| crystal | space group | system | theory | remark | result |
|---|---|---|---|---|---|
| FePt2Mn6 | C2/m, No. 12 | - | HSE06 | not the ground state | theoretical E_g 0.0 eV |
| ordered ZnSe0.5S0.5 | P-4m2, No. 115 | - | PBEsol+U+D4 | - | volume per atom 21 Å3/atom |
| kesterite copper zinc silicon sulfide | I-4, No. 82 | on the lattice of Cu2ZnGeS4 | HSE12s | - | elastic-constant Debye temperature T_D 377.2 K |
| Sr3GeO | Pnma | at 6 GPa | MN12-SX | doubtful: the k-mesh, or the interpolation on it, may be too coarse | optical absorption threshold at 10 per micron 1.059 eV; R(589 nm) 33.52 %; refractive index at 589 nm 3.436; k at 589 nm 0.998 |
| Y2Ni3MnGe4 | P-4m2, No. 115 | - | r2SCAN | - | density of states within about 0.2 eV of the Fermi energy 0.464 states/eV per atom; spin polarization P close to the Fermi level 1.46 %; highest spin magnetic moment among all atomic sites 3.564 Bohr magnetons |
| Cd2Zn3Se3Te2 | Cm, No. 8 | on the lattice of Mg2Zn3Se3Te2 | PBEsol | - | average electron effective mass 0.07 mₑ |
| Hf4CO | I4_1md, No. 109 | - | LDA | doubtful: it includes the strain energy of another functional's geometry | formation energy from the elements -1.4 eV atom⁻¹ |
| Y3ScO6 | R-3, No. 148 | +1.5% uniaxial strain along [0001] | PBEsol | - | theoretical E_g 4.5 eV |
| La2GaAl2Pb | P-6m2 | on the lattice of La2GaAl2Ge | HSE06 | - | theoretical E_g 0.0 eV |
| Zr4HfAlN6 | C2/m, No. 12 | -0.5% biaxial strain in the (001) plane | HSE06 | - | density of states within about 0.4 eV of the Fermi energy 0.208 states/eV per atom; strain energy E_s 0.806 meV/atom; average of the two in-plane principal stresses (tension taken as positive) -2.066 GPa |
| Sc2SnTeSe4 | P1, No. 1 | - | PBEsol | - | orientationally averaged effective hole mass (harmonic average) 0.984 mₑ |
| Ag3PSe4 | Pmn2_1, No. 31 | +0.8% biaxial strain in the (100) plane | PET-OMat-S+D3(BJ) (machine-learned potential) | - | volume per atom 24 Å3/atom |